Crystal & Case & Method & Remark & Activation energy for molecular desorption from the Arrhenius equation at 250 °C [eV] & Base-10 logarithm of the rate constant for desorption of the intact molecule in s⁻¹ at 150 °C & Base-10 logarithm of the rate constant for desorption of the intact molecule in s⁻¹ at 250 °C & Base-10 logarithm of the rate constant for desorption of the intact molecule in s⁻¹ at 350 °C \\
\hline
OH-terminated amorphous SiO2 (4.1 OH nm⁻²) & (cyclopentadienyl)tris(dimethylamido)hafnium adsorbed on a full inhibitor layer of bis(dimethylamino)dimethylsilane (bound by SiMe2(NMe2)2 + H* → SiC4H12N* + C2H7N; 2.1 per nm²), less one molecule per cell,, surface cell area 1.45 nm² & transition-state theory on optB88-vdW//r²SCAN+rVV10 & not checked against measurements; one patch of a glass that a learned potential made; the reference layer relaxed to a lower form; the slab has a lower form; with estimated vibrations & 1.06 & 6.5 & 8.9 & 10.5 \\